DFT results

W impurity at the (11-24) symmetric tilt boundary with [1-100] tilt axis in hexagonal close-packed Ru, area per solute atom of 0.65 nm²
functional: RPBE
remark: the same calculation in r2SCAN missed its lab check
energy change on moving the solute from a substitutional site in bulk Ru to the most stable segregation site: -0.08 eV